We ran r2SCAN+rVV10 on Na10Se4S in I4/m and found that its nearest-neighbour bond length d(Na–S) is 2.85 Å and its nearest-neighbour bond length d(Na–Se) is 2.91 Å.
When YCr6S8 in R-3 is calculated with DFT (r2SCAN), the nearest-neighbour bond length d(Cr–S) is 2.35 Å and the nearest-neighbour bond length d(Y–S) is 2.73 Å.
We ran DFT (r2SCAN) on NbGaAl in Cmcm and found that its nearest-neighbour spacing d(Al–Al) is 2.69 Å and its nearest-neighbour bond length d(Nb–Ga) is 2.69 Å.
When Y3Ga8Al3 in Immm is calculated with DFT (r2SCAN), the nearest-neighbour spacing d(Ga–Ga) is 2.50 Å, the nearest-neighbour bond length d(Ga–Al) is 2.62 Å and the nearest-neighbour bond length d(Y–Ga) is 3.06 Å.
When Rh2FeSi in Cmcm is calculated with DFT (r2SCAN), the nearest-neighbour bond length d(Rh–Si) is 2.38 Å and the nearest-neighbour bond length d(Rh–Fe) is 2.64 Å.
We ran DFT (r2SCAN) on CaBi2O4 in Cm and found that its nearest-neighbour bond length d(Bi–O) is 2.07 Å and its nearest-neighbour bond length d(Ca–O) is 2.27 Å.
When Y3MgIn2 in P4/mmm is calculated with DFT (r2SCAN), the nearest-neighbour bond length d(Y–In) is 3.23 Å and the nearest-neighbour bond length d(Y–Mg) is 3.25 Å.
When Li2(SH)(SeH) in Pmc21 is calculated with DFT (r2SCAN), the nearest-neighbour bond length d(H–S) is 1.34 Å, the nearest-neighbour bond length d(H–Se) is 1.46 Å and the nearest-neighbour bond length d(Li–S) is 2.50 Å.
We ran r2SCAN+rVV10 on VS4I in P-1 and found that its nearest-neighbour spacing d(S–S) is 2.04 Å, its nearest-neighbour bond length d(V–S) is 2.39 Å and its nearest-neighbour spacing d(I–I) is 3.07 Å.
When VZn3 in P4/mmm is calculated with DFT (r2SCAN), the nearest-neighbour bond length d(V–Zn) is 2.68 Å and the nearest-neighbour spacing d(Zn–Zn) is 2.68 Å.
We ran DFT (r2SCAN) on SrCaMg2 in Fm-3m and found that its nearest-neighbour bond length d(Ca–Mg) is 3.54 Å and its nearest-neighbour bond length d(Sr–Mg) is 3.54 Å.
When La2ZnP4 in P-4m2 is calculated with DFT (r2SCAN), the nearest-neighbour bond length d(Zn–P) is 2.41 Å, the nearest-neighbour spacing d(P–P) is 2.72 Å and the nearest-neighbour bond length d(La–P) is 2.98 Å.
We ran DFT (r2SCAN) on CaY2Zr3N6 in C2/m and found that its nearest-neighbour bond length d(Zr–N) is 2.27 Å, its nearest-neighbour bond length d(Y–N) is 2.42 Å and its nearest-neighbour bond length d(Ca–N) is 2.45 Å.
We ran r2SCAN+rVV10 on K2TbDyS4 in P2/m and found that its nearest-neighbour bond length d(Dy–S) is 2.75 Å, its nearest-neighbour bond length d(Tb–S) is 2.76 Å and its nearest-neighbour bond length d(K–S) is 3.16 Å.
When Y3Pd7As4 in C2/m is calculated with DFT (r2SCAN), the nearest-neighbour bond length d(Pd–As) is 2.50 Å, the nearest-neighbour bond length d(Y–Pd) is 2.97 Å and the nearest-neighbour bond length d(Y–As) is 2.99 Å.
When NiPdSe2 in P-1 is calculated with DFT (r2SCAN), the nearest-neighbour bond length d(Ni–Se) is 2.37 Å and the nearest-neighbour bond length d(Pd–Se) is 2.47 Å.
When MgIn in Cm is calculated with DFT (r2SCAN), the nearest-neighbour bond length d(Mg–In) is 3.03 Å.
When AgZnF6 in R-3 is calculated with DFT (r2SCAN), the nearest-neighbour bond length d(Zn–F) is 1.98 Å and the nearest-neighbour bond length d(Ag–F) is 1.99 Å.
When Tl2Ca4O6(CO3) in Imm2 is calculated with DFT (r2SCAN), the nearest-neighbour bond length d(C–O) is 1.28 Å, the nearest-neighbour bond length d(Tl–O) is 2.11 Å and the nearest-neighbour bond length d(Ca–O) is 2.32 Å.
We ran r2SCAN+rVV10 on Tl5PaSe5 in C2/m and found that its nearest-neighbour bond length d(Pa–Se) is 2.70 Å and its nearest-neighbour bond length d(Tl–Se) is 3.06 Å.
We ran r2SCAN+rVV10 on MgHfSe3 in Cmc21 and found that its nearest-neighbour bond length d(Hf–Se) is 2.48 Å and its nearest-neighbour bond length d(Mg–Se) is 2.59 Å.
When Tl2NbO3F in I4mm is calculated with r2SCAN+rVV10, the nearest-neighbour bond length d(Nb–O) is 1.82 Å, the nearest-neighbour bond length d(Nb–F) is 2.22 Å and the nearest-neighbour bond length d(Tl–F) is 2.79 Å.
When Sc3MnRu4 in P4/mmm is calculated with DFT (r2SCAN), the nearest-neighbour bond length d(Mn–Ru) is 2.63 Å and the nearest-neighbour bond length d(Sc–Ru) is 2.73 Å.
When Cs5PTe in P4/mmm is calculated with r2SCAN+rVV10, the nearest-neighbour bond length d(Cs–P) is 3.52 Å, the nearest-neighbour spacing d(Cs–Cs) is 3.88 Å and the nearest-neighbour bond length d(Cs–Te) is 4.02 Å.
We ran DFT (r2SCAN) on Sr2YPt9 in R-3m and found that its nearest-neighbour spacing d(Pt–Pt) is 2.69 Å, its nearest-neighbour bond length d(Y–Pt) is 3.12 Å and its nearest-neighbour bond length d(Sr–Pt) is 3.14 Å.
We ran r2SCAN+rVV10 on Sr2Bi4Sb in Fmmm and found that its nearest-neighbour spacing d(Bi–Bi) is 3.39 Å and its nearest-neighbour bond length d(Sr–Sb) is 3.39 Å.
We ran r2SCAN+U on Ba2PuHfO6 in R-3 and found that its nearest-neighbour bond length d(Hf–O) is 2.09 Å, its nearest-neighbour bond length d(Pu–O) is 2.23 Å and its nearest-neighbour bond length d(Ba–O) is 2.77 Å.
When Rb2PtI2Cl4 in I4/mmm is calculated with r2SCAN+rVV10, the nearest-neighbour bond length d(Pt–Cl) is 2.34 Å, the nearest-neighbour bond length d(Pt–I) is 2.68 Å and the nearest-neighbour bond length d(Rb–Cl) is 3.61 Å.
When Bi2ZnFeO6 in R3 is calculated with r2SCAN+U, the nearest-neighbour bond length d(Fe–O) is 1.96 Å, the nearest-neighbour bond length d(Zn–O) is 2.04 Å and the nearest-neighbour bond length d(Bi–O) is 2.24 Å.
When Y4SiBiSe2 in P2/m is calculated with r2SCAN+rVV10, the nearest-neighbour bond length d(Y–Si) is 2.87 Å, the nearest-neighbour bond length d(Y–Se) is 2.91 Å and the nearest-neighbour bond length d(Y–Bi) is 3.02 Å.
When FePO4 in C2221 is calculated with r2SCAN+U, the nearest-neighbour bond length d(P–O) is 1.53 Å and the nearest-neighbour bond length d(Fe–O) is 1.87 Å.
When CsHoCdTe3 in Cmcm is calculated with r2SCAN+rVV10, the nearest-neighbour bond length d(Cd–Te) is 2.78 Å, the nearest-neighbour bond length d(Ho–Te) is 3.10 Å and the nearest-neighbour bond length d(Cs–Te) is 3.82 Å.